MnRhCoAl (space group P-43m) was studied in PBEsol, where its electronic density of states near the Fermi level (within about 0.4 eV) equals 0.690 states/eV per atom, its spin polarization around the Fermi energy equals 65.03 %, its arithmetic mean of the Voigt and Reuss shear moduli equals 97.34 GPa, its Young's modulus (Voigt–Reuss–Hill average) equals 251.7 GPa, its highest zone-center phonon frequency of the computed cell equals 370.6 cm⁻¹ and its maximum atom-resolved spin moment equals 3.242 μB. Fe2Ru9Cu (space group P4/mmm) was studied in PBEsol+SOC, where its electronic density of states near the Fermi level (within about 0.4 eV) equals 1.165 states/eV per atom, its maximum atom-resolved spin moment equals 0.965 μB and its magnitude of the largest atomic orbital magnetic moment equals 0.036 μB. Ca4Ir2PdPtN4 (space group Fmmm) was studied in PBEsol, where its electronic density of states near the Fermi level (within about 0.4 eV) equals 0.368 states/eV per atom. Within LDA, CsCl-type ThBi is found to have an electronic density of states near the Fermi level (within about 0.4 eV) of 0.978 states/eV per atom. Within r2SCAN, BaScRhO6 (space group P-31c) (under biaxial strain of -3% in the (0001) plane) (remark: doubtful: the average over energy may be far from the value at the Fermi level itself, and can even change the other way) is found to have an electronic density of states near the Fermi level (within about 0.4 eV) of 0.571 states/eV per atom and a spin polarization around the Fermi energy of 32.20 %. Al8N2P4SbAs (space group Fmm2) ([001] axis strained by +4.5%, remaining dimensions unchanged) was studied in PBEsol, where its electronic density of states near the Fermi level (within about 0.4 eV) equals 0.086 states/eV per atom, its E(ε) − E(0) equals 12.30 meV per atom and its uniaxial tensile stress (negative in compression) equals 4.725 GPa. Within PBEsol+SOC, Pd3NiAu2 (space group P4/mmm) ((001)-layered antiferromagnetic order) is found to have an electronic density of states near the Fermi level (within about 0.4 eV) of 1.019 states/eV per atom, a maximum atom-resolved spin moment of 0.810 μB, a magnitude of the largest atomic orbital magnetic moment of 0.096 μB and a total energy minus that of the run with ferromagnetic starting moments of 0.77 meV per Ni atom. TiSn3S5Te3 (space group P3m1) was studied in r²SCAN+D3(BJ), where its electronic density of states near the Fermi level (within about 0.4 eV) equals 0.312 states/eV per atom.